DFT results

r2SCAN-D4/SMD//B3LYP-D4 gives the aqueous oxidation of the Si-H bond of Si(OSiH3)3-H (a cluster model of silicon's native oxide) by H2O2 with H3O⁺ (3 further explicit waters, etchant at 1 mol/L, its parts already together, multistep oxidation) (remark: this method missed its lab check) a Gibbs free energy of association of the separated reactants into the reactant complex at 25 °C of 26.8 kJ/mol, a relative Gibbs free energy of TS1 (Si-O bond forming and 2 H transfers, 25 °C, separated reactants set to zero) of 72.3 kJ/mol, a ΔG of the adduct intermediate with respect to the separate reactants at 25 °C of 74.8 kJ/mol, a Gibbs energy of the second transition state relative to the separated reactants (H-O forms, Si-H breaks, O-O breaks and 2 H transfers, 25 °C) of 79.7 kJ/mol and a ΔGPC relative to isolated reactants (T = 25 °C) of -441.1 kJ/mol.
ωB97M-V/SMD//B3LYP-D4 predicts that the aqueous cleavage of the Si-N bond of Si(NHSiH3)2(OH)-NHSiH3 (a cluster model of silicon nitride) by water (helped by H3PO4) (3 further explicit waters, etchant at 1 mol/L, associative path) (remark: this method missed its lab check) has a Gibbs free energy of association of the separated reactants into the reactant complex at 25 °C of 34.7 kJ/mol, a ΔG of TS1 for Si-O bond formation at 25 °C with respect to the separate reactants of 45.4 kJ/mol, a Gibbs free energy of the first intermediate (adduct) relative to the separated reactants at 25 °C of 21.4 kJ/mol, a TS2 free energy referenced to the free reactants (H-transfer step, T = 25 °C) of 30.6 kJ/mol, a relative free energy at 25 °C of the adduct formed as the second intermediate, with the sum of the isolated reactants set to zero of 11.4 kJ/mol and a free energy of the Si–O bond-forming transition state TS3 relative to the isolated reactants at 25 °C of 54.1 kJ/mol.
r2SCAN-D4/SMD//B3LYP-D4 gives hydrolysis of the Si–N bond in the silicon nitride cluster model Si(NH₂)₃-NH₂ by water in aqueous solution (3 further explicit waters, in pure water, associative path) (remark: this method missed its lab check) a Gibbs free energy of association of the separated reactants into the reactant complex at 25 °C of 5.0 kJ/mol, a ΔG of TS1 for Si-O bond formation at 25 °C with respect to the separate reactants of 62.8 kJ/mol, a Gibbs free energy of the first intermediate (adduct) relative to the separated reactants at 25 °C of -14.5 kJ/mol, a relative free energy at 25 °C of the adduct formed as the second intermediate, with the sum of the isolated reactants set to zero of -14.4 kJ/mol, a ΔG_TS2 relative to the free reactants (Si-N breaking, T = 25 °C) of -10.8 kJ/mol and a ΔGPC relative to isolated reactants (T = 25 °C) of -78.3 kJ/mol.
PBE0-D3(BJ)/SMD//B3LYP-D4 predicts that the cleavage of the Si–N bond of the silicon nitride cluster model SiF₃-NHSiH₃ by HF in aqueous solution (3 further explicit waters, etchant at 1 mol/L, associative path) (remark: this method missed its lab check) has a Gibbs free energy of association of the separated reactants into the reactant complex at 25 °C of 27.8 kJ/mol, a relative Gibbs free energy of TS1 (Si-F bond forming and 2 H transfers, 25 °C, separated reactants set to zero) of 34.3 kJ/mol, a Gibbs free energy of the first intermediate (adduct) relative to the separated reactants at 25 °C of -0.6 kJ/mol, a relative Gibbs energy of TS2 (2 H transfers, 25 °C, separated reactants = 0) of -1.5 kJ/mol, a relative free energy at 25 °C of the adduct formed as the second intermediate, with the sum of the isolated reactants set to zero of -19.1 kJ/mol and a free energy of the Si–O bond-forming transition state TS3 relative to the isolated reactants at 25 °C of -4.2 kJ/mol.